Compound, System, Method, Remark, E_seg at the most stable site vs. the same site type in bulk Al3Sc (negative if bound) [eV]
Co substituting for Sc at the Σ3 (112)[1-10] symmetric tilt grain boundary in L12 Al3Sc, 0.61 solute atoms per nm², RPBE, not checked against measurements, -1.05